Relaxed structures from a DFT study of an ordered monolayer of the sulfonic acid C12H26O3S (R-SO3H → RSO3* + ½ H2, R = dodecyl) on bare RuAl(110)

They can include metastable forms, forms that only their symmetry keeps from distorting, and reference structures, such as a clean host or a free molecule. Many lattices were held, and may come from another functional. Learned potentials proposed many of the starting structures, and made any amorphous part.

A slab (8 Al, 12 C, 25 H, 3 O, 8 Ru and 1 S atoms), relaxed in rev-vdW-DF2 with the first 8 atoms held:
57
Lattice="-2.9768 4.2098 0 -2.9768 -4.2098 0 0 0 42" pbc="T T F"
Ru -2.977 -2.105 1
Al -4.465 0 1
Al -1.488 0 1
Ru -2.977 2.105 1
Al -1.488 -2.105 3.105
Ru -2.977 0 3.105
Ru 0 0 3.105
Al -1.488 2.105 3.105
Ru -2.949 -2.101 5.229
Al -4.473 -0.015 5.193
Al -1.48 0.013 5.209
Ru -3.003 2.098 5.225
Ru -5.918 0.018 7.309
Ru -3.017 -0.027 7.29
Al -1.505 2.052 7.269
Al -1.459 -2.034 7.485
O -4.338 2.03 9.456
O -3.267 -0.187 9.555
O -5.751 0.021 9.636
S -4.44 0.627 9.948
H -2.461 1.867 11.435
C -4.326 0.815 11.72
H -2.046 -2.575 11.96
H -2.272 0.223 12.048
C -2.89 1.134 12.143
H -4.708 -0.116 12.17
H -3.791 -1.759 13.33
C -2.831 1.692 13.566
H -3.361 2.666 13.593
C -1.402 1.88 14.077
H -0.906 0.891 14.153
H -3.384 1.031 14.262
H -2.277 -0.905 15.188
H -4.793 -0.621 15.332
C -4.309 -1.614 15.425
C -2.885 -1.432 15.949
H -2.409 -2.425 16.078
H -1.932 2.04 16.172
H -0.784 0.032 17.048
H -3.294 0.33 17.133
C -2.823 -0.665 17.268
C -1.404 -0.484 17.807
H -3.914 2.73 17.95
H -3.44 -1.185 18.027
H -2.29 -3.221 18.937
H -1.816 1.288 18.976
C -1.355 0.29 19.123
C -2.92 -3.747 19.681
H -5.431 -0.534 19.816
H -1.986 -0.224 19.873
H -3.795 1.916 20.837
H -3.348 -1.995 20.869
C -2.881 -2.989 21.008
C -4.441 1.388 21.558
H -0.533 0.691 21.747
H -3.977 0.407 21.758
H -4.433 1.959 22.499

A slab (8 Al, 12 C, 25 H, 3 O, 8 Ru and 1 S atoms), relaxed in rev-vdW-DF2 with the first 8 atoms held:
57
Lattice="5.9535 0 0 0 4.2098 0 0 0 42" pbc="T T F"
Al 1.488 0 1
Al 4.465 0 1
Ru 0 2.105 1
Ru 2.977 2.105 1
Ru 0 0 3.105
Ru 2.977 0 3.105
Al 1.488 2.105 3.105
Al 4.465 2.105 3.105
Al 1.48 0 5.219
Al 4.471 0.001 5.189
Ru 0.012 2.105 5.221
Ru 2.963 2.105 5.221
Ru 2.988 0.009 7.301
Ru 5.931 0.008 7.327
Al 4.465 2.108 7.289
Al 1.483 2.091 7.39
O 1.5 2.173 9.327
O 2.778 0.005 9.555
O 0.232 4.2 9.71
S 1.523 3.522 9.938
H 3.316 1.824 11.313
C 1.688 3.2 11.685
H 3.828 3.439 11.808
H 0.881 2.486 11.92
C 3.08 2.652 12.008
H 1.476 4.15 12.203
H 4.974 1.005 13.078
C 3.189 2.167 13.455
H 2.5 1.316 13.62
H 5.282 2.622 13.733
C 4.612 1.744 13.821
H 2.854 2.963 14.149
H 0.614 0.066 14.87
C 4.732 1.157 15.228
H 4.085 0.264 15.312
H 0.854 1.683 15.546
C 0.21 0.784 15.612
H 4.335 1.885 15.963
H 2.171 3.308 16.675
C 0.325 0.18 17.011
H 5.64 3.487 17.077
H 2.395 0.722 17.337
C 1.757 4.03 17.408
H 5.864 0.894 17.751
H 3.702 2.34 18.498
C 1.864 3.44 18.814
H 1.221 2.542 18.885
H 3.938 3.971 19.136
C 3.292 3.076 19.219
H 1.451 4.164 19.543
H 5.238 1.378 20.32
C 3.396 2.505 20.634
H 2.735 1.621 20.717
C 4.824 2.122 21.022
H 5.49 3 21.002
H 3.001 3.246 21.353
H 4.869 1.688 22.033

A slab (8 Al, 12 C, 25 H, 3 O, 8 Ru and 1 S atoms), relaxed in rev-vdW-DF2 with the first 8 atoms held:
57
Lattice="-2.9768 4.2098 0 -2.9768 -4.2098 0 0 0 42" pbc="T T F"
Ru -2.977 -2.105 1
Al -4.465 0 1
Al -1.488 0 1
Ru -2.977 2.105 1
Al -1.488 -2.105 3.105
Ru -2.977 0 3.105
Ru 0 0 3.105
Al -1.488 2.105 3.105
Ru -2.98 -2.096 5.22
Al -4.477 0 5.22
Al -1.476 -0.002 5.224
Ru -2.974 2.095 5.208
Al -1.464 -2.044 7.288
Ru -3.017 -0.008 7.344
Al -1.51 2.057 7.312
Ru -5.905 0.014 7.372
O -3.178 -0.082 9.467
O -5.62 0.401 9.499
S -4.473 -0.249 10.219
O -4.734 -1.628 10.595
H -3.88 1.727 11.294
C -4.202 0.745 11.678
H -2.334 -0.311 11.899
H -5.18 0.845 12.18
C -3.126 0.096 12.553
H -1.934 1.833 12.953
H -3.566 -0.756 13.098
C -2.475 1.069 13.537
H -0.926 -0.394 13.911
H -3.246 1.603 14.123
H -2.859 -2.449 14.5
C -1.516 0.346 14.488
C -3.525 -2.945 15.232
H -2.102 -0.242 15.221
H -4.088 -2.131 15.73
H -5.155 -0.33 15.779
H -3.9 1.793 16.182
C -2.678 -3.682 16.269
C -4.599 1.401 16.945
H -0.366 0.09 17.04
H -2.11 -1.919 17.39
H -3.344 -0.234 17.595
H -2.003 1.856 17.883
C -3.806 0.673 18.03
C -2.719 1.539 18.665
H -4.499 0.313 18.813
H -3.175 2.473 19.049
H -1.547 -0.108 19.44
H -3.094 -2.257 19.547
C -1.96 0.854 19.801
C -3.802 -2.499 20.362
H -2.665 0.595 20.614
H -4.212 -1.529 20.698
H -5.6 0.081 21.207
C -3.053 -3.161 21.517
H -2.228 -2.528 21.88
H -0.75 0.853 22.367

A slab (20 Al, 24 C, 50 H, 6 O, 20 Ru and 2 S atoms), relaxed in rev-vdW-DF2 with the first 20 atoms held:
122
Lattice="2.9768 8.4196 0 -5.9535 4.2098 0 0 0 42" pbc="T T F"
Ru -2.977 2.105 1
Ru 0 2.105 1
Al -4.465 4.21 1
Al -1.488 4.21 1
Al 1.488 4.21 1
Ru -2.977 6.315 1
Ru 0 6.315 1
Al -1.488 8.42 1
Al 1.488 8.42 1
Ru -2.977 10.524 1
Ru 0 0 3.105
Al -1.488 2.105 3.105
Ru -2.977 4.21 3.105
Ru 0 4.21 3.105
Al -4.465 6.315 3.105
Al -1.488 6.315 3.105
Al 1.488 6.315 3.105
Ru -2.977 8.42 3.105
Ru 0 8.42 3.105
Al -1.488 10.524 3.105
Ru -2.983 2.123 5.186
Ru 0.005 2.082 5.185
Al -4.465 4.207 5.208
Al -1.46 4.208 5.238
Al 1.453 4.2 5.186
Ru -2.953 6.309 5.226
Al -1.456 8.427 5.18
Al 1.463 8.42 5.236
Ru -3.003 10.526 5.228
Ru 0.002 6.316 5.262
Al -1.488 2.107 7.243
Ru -2.973 8.421 7.203
Ru -0.008 0.05 7.323
Ru -2.972 4.157 7.323
Al -4.435 6.289 7.281
Al -1.52 10.554 7.281
Ru 0.031 4.118 7.392
Al -1.458 6.324 7.406
Al 1.463 6.297 7.427
Ru -0.029 8.509 7.383
O -1.557 6.278 9.353
O 1.574 6.36 9.414
O -2.891 4.209 9.572
O 2.85 8.471 9.566
O 0.359 8.491 9.7
O -0.408 4.145 9.813
S -1.653 4.915 9.984
S 1.613 7.756 9.966
H -3.406 6.723 10.971
C -1.896 5.338 11.699
C 1.793 7.487 11.72
H -3.251 11.077 11.785
C -3.179 6.163 11.894
H 0.213 9.95 11.873
H -0.997 5.914 11.968
H 0.931 6.87 12.022
H -0.342 1.026 12.062
H -4.029 5.479 12.058
H -1.889 4.396 12.269
H 1.293 4.22 12.376
C 1.911 8.764 12.544
H -2.219 7.859 12.808
C 0.591 9.494 12.806
C -3.042 7.158 13.05
H -0.174 8.761 13.129
H -3.886 3.392 13.328
C -4.316 7.963 13.32
H 2.354 8.473 13.514
H -1.426 2.846 13.59
H 0.829 3.065 13.635
C -2.215 2.131 13.895
H 0.111 6.026 13.888
H -2.74 6.633 13.977
H -3.342 9.752 14.046
C -3.49 2.899 14.238
C -4.109 9.033 14.397
H -1.295 10.604 14.563
H -1.83 1.646 14.813
H -4.913 5.227 14.815
C 0.579 5.586 14.79
H -2.471 4.641 15.01
H -0.165 4.874 15.197
C -3.261 3.937 15.337
H -0.899 7.899 15.302
H -3.682 8.559 15.303
H 1.576 7.406 15.402
C -4.512 4.725 15.717
C 0.83 6.697 15.811
H -5.299 4.022 16.053
H -0.002 2.791 16.223
H -2.859 3.43 16.234
C -0.432 7.465 16.208
H -3.487 6.476 16.465
H -1.175 6.757 16.622
H 1.293 6.262 16.718
C -4.274 5.775 16.803
H 0.541 9.305 16.804
H -1.94 9.749 16.765
C 0.416 2.353 17.151
C -0.178 8.577 17.227
H -0.355 1.655 17.532
H -1.072 4.638 17.567
H -3.878 5.287 17.715
C -1.448 9.312 17.656
H 1.396 4.174 17.787
H 0.314 8.15 18.121
H -2.167 8.583 18.076
C 0.637 3.468 18.174
H -2.959 11.615 18.23
H -3.444 2.718 18.262
C -0.646 4.233 18.504
C -1.191 10.417 18.682
H -1.396 3.523 18.898
H 1.063 3.041 19.102
H 0.303 6.092 19.137
C -2.461 11.157 19.101
C -0.44 5.367 19.506
H -0.704 9.979 19.573
H -3.183 10.47 19.574
H -1.377 5.915 19.696
H -2.243 11.961 19.822
H -0.076 4.981 20.473

A slab (20 Al, 24 C, 50 H, 6 O, 20 Ru and 2 S atoms), relaxed in rev-vdW-DF2 with the first 20 atoms held:
122
Lattice="-8.9303 8.4196 0 -2.9768 -4.2098 0 0 0 42" pbc="T T F"
Ru -2.977 -2.105 1
Al -4.465 0 1
Al -1.488 0 1
Ru -8.93 2.105 1
Ru -5.954 2.105 1
Ru -2.977 2.105 1
Al -10.419 4.21 1
Al -7.442 4.21 1
Al -4.465 4.21 1
Ru -8.93 6.315 1
Al -4.465 -2.105 3.105
Al -1.488 -2.105 3.105
Ru -5.954 0 3.105
Ru -2.977 0 3.105
Ru 0 0 3.105
Al -7.442 2.105 3.105
Al -4.465 2.105 3.105
Ru -8.93 4.21 3.105
Ru -5.954 4.21 3.105
Al -7.442 6.315 3.105
Ru -2.993 -2.105 5.23
Al -4.45 0.016 5.226
Al -1.512 -0.006 5.178
Ru -8.961 2.095 5.225
Ru -5.953 2.103 5.204
Ru -2.948 2.121 5.223
Al -10.4 4.221 5.173
Al -7.45 4.196 5.221
Al -4.467 4.21 5.213
Ru -8.912 6.317 5.231
Ru -8.932 8.408 7.212
Al -1.49 -2.108 7.31
Ru -5.932 0.039 7.335
Ru -2.953 0.018 7.343
Al -7.471 2.067 7.274
Al -4.439 2.132 7.279
Ru -8.946 4.206 7.327
Ru -5.975 4.163 7.336
Al -4.45 -2.12 7.453
Al -7.438 6.336 7.476
O -4.319 -2.056 9.427
O -7.485 6.248 9.494
O -5.807 -0.086 9.574
O -8.663 4.089 9.581
O -6.166 4.158 9.598
O -3.335 0.172 9.757
S -4.515 -0.682 10
S -7.438 4.83 9.962
H -10.969 3.514 11.625
H -9.468 5.691 11.625
C -7.452 4.902 11.736
H -4.951 -2.083 11.779
C -4.68 -1.016 11.762
H -6.646 -0.15 11.88
H -5.16 1.86 11.973
H -7.517 3.844 12.036
H -6.46 5.288 12.025
H -3.669 -0.899 12.184
C -8.595 5.747 12.301
C -5.726 -0.179 12.489
C -8.219 7.204 12.573
H -1.264 -0.338 12.672
C -5.308 1.24 12.877
H -2.659 -2.666 13.15
H -7.307 1.984 13.223
H -10.266 3.012 13.179
H -8.916 5.283 13.25
C -0.395 -0.494 13.343
H -5.977 -0.731 13.413
H -4.334 1.206 13.405
H -5.684 3.921 13.63
C -6.362 1.867 13.793
C -2.95 -3.369 13.952
H -1.997 1.558 14.235
H -9.682 7.268 14.161
C -5.983 3.208 14.418
H -3.451 -0.679 14.612
H -6.6 1.155 14.607
H -8.038 3.846 14.63
H -10.97 4.899 14.567
C -4.041 -2.753 14.826
H -6.568 5.876 14.988
H -5.088 3.074 15.057
C -7.121 3.8 15.251
C -3.671 -1.398 15.424
H -1.309 0.752 15.645
H -5.699 -0.723 15.751
C -6.828 5.188 15.816
H -2.729 -1.497 15.999
H -8.883 5.862 15.956
H -4.131 1.233 16.127
H -7.363 3.109 16.081
C -4.76 -0.824 16.33
H -10.403 3.644 16.428
H -5.931 5.141 16.464
C -7.994 5.773 16.614
C -4.397 0.528 16.938
H -4.983 -1.545 17.138
H -6.439 1.196 17.186
C -7.682 7.136 17.231
H -8.28 5.067 17.415
H -0.814 -0.663 17.461
H -4.934 3.192 17.473
H -3.483 0.417 17.554
H -2.354 -2.845 17.819
C -5.512 1.137 17.79
H -9.752 2.838 17.861
C -8.823 7.703 18.076
C -5.174 2.529 18.324
C -2.571 -3.541 18.65
H -5.745 0.46 18.636
H -7.234 3.202 18.57
H -1.67 1.277 18.929
H -4.251 2.473 18.932
H -9.051 7.002 18.902
C -6.299 3.144 19.154
H -10.574 4.829 19.251
C -3.708 -2.987 19.506
H -6.05 4.165 19.487
H -3.484 -1.973 19.875
H -6.508 2.54 20.052
H -0.918 0.581 20.382

A slab (20 Al, 24 C, 50 H, 6 O, 20 Ru and 2 S atoms), relaxed in rev-vdW-DF2 with the first 20 atoms held:
122
Lattice="2.9768 8.4196 0 -5.9535 4.2098 0 0 0 42" pbc="T T F"
Ru -2.977 2.105 1
Ru 0 2.105 1
Al -4.465 4.21 1
Al -1.488 4.21 1
Al 1.488 4.21 1
Ru -2.977 6.315 1
Ru 0 6.315 1
Al -1.488 8.42 1
Al 1.488 8.42 1
Ru -2.977 10.524 1
Ru 0 0 3.105
Al -1.488 2.105 3.105
Ru -2.977 4.21 3.105
Ru 0 4.21 3.105
Al -4.465 6.315 3.105
Al -1.488 6.315 3.105
Al 1.488 6.315 3.105
Ru -2.977 8.42 3.105
Ru 0 8.42 3.105
Al -1.488 10.524 3.105
Ru -2.988 2.123 5.192
Ru 0.002 2.096 5.196
Al -4.461 4.214 5.219
Al -1.477 4.211 5.234
Al 1.473 4.202 5.206
Ru -2.973 6.308 5.197
Ru 0.024 6.307 5.227
Al -1.465 8.425 5.192
Al 1.456 8.424 5.246
Ru -2.999 10.536 5.241
Al -1.52 2.099 7.233
Ru -2.951 8.384 7.248
Ru -0.01 0.058 7.32
Al -4.448 6.317 7.299
Al -1.461 6.313 7.251
Al -1.494 10.55 7.288
Ru -2.956 4.218 7.373
Ru -0.024 4.16 7.406
Al 1.487 6.265 7.443
Ru -0.033 8.45 7.433
O 1.669 6.329 9.402
O -2.823 4.029 9.501
O -0.331 4.207 9.549
O 2.845 8.496 9.542
O 0.359 8.39 9.698
S 1.656 7.721 9.977
H -1.585 6.625 10.102
S -1.602 4.257 10.345
C -1.752 5.937 10.95
H -3.889 6.3 10.891
O -1.561 3.376 11.49
C -3.089 6.198 11.647
H -0.907 6.044 11.65
C 1.873 7.435 11.721
H -3.125 11.093 11.74
H -2.637 8.306 11.898
H 1.069 6.741 12.013
H -0.446 1.046 12.102
H 0.058 9.679 12.085
H -3.353 5.333 12.283
H 0.903 3.935 12.409
C -3 7.458 12.514
C 1.919 8.687 12.591
C 0.555 9.261 12.978
C -4.319 7.846 13.183
H -2.229 7.295 13.294
H -3.983 3.084 13.435
H -0.093 8.449 13.364
H 2.459 8.395 13.509
H -1.509 2.654 13.697
H -4.758 6.96 13.683
H -3.543 9.785 13.757
H -0.119 5.692 13.926
C -2.264 1.927 14.042
C -4.136 8.966 14.21
C -3.552 2.678 14.373
C 0.513 5.332 14.764
H -1.327 10.396 14.786
H -2.63 4.56 14.906
H -1.862 1.47 14.967
H -5.115 4.943 14.955
H -3.52 8.59 15.05
H -0.072 4.528 15.251
H 1.371 7.253 15.273
C -3.315 3.818 15.365
H -1.136 7.496 15.427
C -4.588 4.52 15.831
C 0.745 6.475 15.755
H -2.779 3.418 16.248
H -5.278 3.773 16.272
C -0.537 7.121 16.282
H -0.236 2.471 16.434
H -3.675 6.401 16.388
H 1.341 6.098 16.609
C -4.341 5.641 16.842
H -1.162 6.354 16.777
H 0.358 9.033 16.757
H -2.146 9.306 16.909
C 0.324 2.103 17.315
C -0.276 8.274 17.254
H -3.793 5.236 17.716
H -0.328 1.347 17.796
H 1.201 4.021 17.799
H -1.303 4.274 17.84
C -1.548 8.947 17.77
H 0.316 7.904 18.113
H -0.625 10.853 18.188
C 0.551 3.265 18.282
H -2.178 8.198 18.289
H -3.124 11.213 18.357
C -0.749 3.932 18.734
C -1.269 10.121 18.71
H -1.394 3.178 19.22
H 0.109 5.88 19.211
H -4.844 7.116 19.169
C -2.538 10.816 19.203
H -0.68 9.761 19.575
C -0.528 5.111 19.679
H -3.186 10.116 19.756
H -2.306 11.66 19.872
H -1.479 5.591 19.961
H -0.027 4.789 20.607
